Calculated properties

- As substituting for Si at the Σ9 (221)[1-10] symmetric tilt grain boundary in diamond-cubic Si, charge 0, one solute atom per 1.33 nm²: PBEsol (remark: not checked against measurements; a carrier is delocalized, so it depends on the cell's size) segregation energy from a substitutional site in bulk Si (negative if bound) (most stable site) -0.16 eV